First-principles data

r²SCAN predicts that a neutral Se vacancy in Sr9Y2Bi2Se9 (C2/m) (Se-rich) has a formation enthalpy of 5.02 eV. r²SCAN gives Fe1 H6 Mn2 (Fm-3m, #225) a formation energy of -0.11 eV atom⁻¹.